DFT results

- Mg2FeTaO6 (space group R3), neutral Ta-on-Fe antisite, 40-atom cell: r²SCAN (remark: not the ground state) net spin magnetization integrated over the cell 13 μ_B, largest on-site spin moment 3.659 μ_B
- PdCo2NiGe2 (space group P3m1, no. 156), iron incorporated on the nickel sublattice, 1/6 substitution: GGA-PBEsol (remark: doubtful) net spin magnetization integrated over the cell 4.278 μ_B
- barium iron niobate (Ba2FeNbO6) (space group Fm-3m, no. 225), neutral niobium vacancy, 40-atom supercell: GGA-PBEsol (remark: not the ground state; doubtful: the moment doesn't fit the electron count, so bands are partly filled on this k-mesh) net spin magnetization integrated over the cell 14.33 μ_B, largest on-site spin moment 3.164 μ_B
- MgZnO2 (space group I-42d, no. 122), lithium incorporated on the zinc sublattice, 25% Li-doped, under +0.75% (001) epitaxial strain: TM net spin magnetization integrated over the cell 0.987 μ_B, largest on-site spin moment 0.128 μ_B